the gas-phase reaction SiCl3N(C(CH3)(NCH3))(CH3) → SiCl3N(C(CH3)(N))(CH3) + CH3 by r²SCAN+rVV10//PBE0-D3(BJ) (remark: not checked against measurements) → enthalpy of reaction at 298 K 328.8 kJ/mol